Calculated properties

| formula | space group | theory | result |
|---|---|---|---|
| CsAg₂Br₂Cl | Ama2 | r²SCAN | mass density 4.503 g/cm3; average nearest-neighbor distance ⟨dNN⟩ 2.815 Å; lattice parameter a 5.793 Å; lattice parameter b 13.54 Å; c-axis lattice parameter 10.23 Å; mean interatomic distance between bromine and its 2 nearest neighbouring atoms 2.738 Å |
| ordered GaTe₀.₆₂₅Se₀.₁₂₅S₀.₂₅ | Pm | r²SCAN+D3(BJ) | mass density 5.046 g/cm3; average nearest-neighbor distance ⟨dNN⟩ 2.473 Å; lattice parameter a 6.743 Å; lattice parameter b 3.922 Å; c-axis lattice parameter 16.66 Å; interaxial angle β in the conventional cell 91.26 ° |